Computed values

| compound | symmetry | method | remark | energy of mixing from Y2CrN and Y2AlN in the R-3m structure [meV/atom] |
|---|---|---|---|---|
| AlCr2N3Y6 | C2/m, #12 | AM05 | not the ground state; doubtful: it includes the strain energy of another functional's geometry | -21.29 |